DFT results

[r2SCAN+SOC] LiCu2SbS4 in #121: V/N = 20 Å3/atom
[r2SCAN+SOC] Rb2Cu2HfS4 in #21, +3% uniaxial strain along [001]: V/N = 25 Å3/atom
[r2SCAN] Au2CaSiSe2Te2 in #5 (remark: doubtful: the cell's symmetry or starting geometry may have kept it from a lower structure): V/N = 27 Å3/atom
[PET-OMat-S (machine-learned potential)] CrSnO2 in P63/mmc, -0.75% biaxial strain in the (11-20) plane: V/N = 14 Å3/atom